Computed values

orthorhombic Bi₂Fe₂Ga₂O₉ (space group Pbam), (010) surface plane, Bi-terminated, with 2 O and Ga beneath, from the bulk band edges / r²SCAN+U / EA: 3.47 eV
BaGe2P2 (space group P42mc), (101) surface, ending in Ba2Ge over BaP4, from the bulk band edges / DFT (r2SCAN) / EA: 2.68 eV
orthorhombic Zn₂SiO₅ (space group Imm2), (110) surface plane, terminated by half a layer of O, with ZnO beneath, from the bulk band edges / DFT (r2SCAN) / EA: 4.15 eV
orthorhombic CaLaCuSe₂S (space group Cmcm), (010) surface plane, Ca-terminated, with 2 Se beneath, from the bulk band edges / hybrid DFT (HSE06) / EA: 2.53 eV